Calculations on Pd4GeSi3 (Pm) with PBEsol yield a mean distance d_avg of the 10 nearest atoms from the Pd site of 2.675 Å.

Calculations on NiPtPd2Si4 (Pm) with r²SCAN yield a mean distance d_avg of the 10 nearest atoms from the Pd site of 2.651 Å.

With PBEsol, we obtain for CoPd3Si4 (Pm) a mean distance d_avg of the 10 nearest atoms from the Pd site of 2.626 Å.

Calculations on Pd3CoGe2Si2 (Pm) with PBE yield a mean distance d_avg of the 10 nearest atoms from the Pd site of 2.703 Å.

With PBE, we obtain for In6Pd3Cu2Co (P2/m) a mean distance d_avg of the 10 nearest atoms from the Pd site of 2.763 Å.

With PBEsol, we obtain for ordered PdGe0.5Si0.5 (P21/m) a mean distance d_avg of the 10 nearest atoms from the Pd site of 2.690 Å.